First-principles data

With r2SCAN+rVV10, we obtain for LiCdP (F-43m, No. 216) (on the lattice of LiZnP) a theoretical band-gap energy of 1.3 eV. Measurements on unstrained LiCdP (half-Heusler, F-43m) find a band gap of 1.3 eV.
With PBEsol, we obtain for MgHf2Nb (Pmm2, No. 25) (remark: doubtful: it includes the strain energy of another functional's geometry) a formation energy per atom of 0.2 eV per atom.
Calculations on ordered In0.5Al0.5N (P3m1, No. 156) (on the lattice of ScAlN2) with PBEsol yield an electron effective mass m* of 0.18 m_e.
With PBEsol, we obtain for Ge2STe (Pm) (+1% biaxial strain in the (001) plane) a lattice parameter along the a axis of 4.217 Å, a unit-cell parameter b of 4.003 Å, a length of lattice vector c of 5.821 Å, a mass density of 5.170 g/cm³, an average nearest-neighbor distance of 2.560 Å and a shortest Ge–X distance (X in the first shell) of 2.424 Å.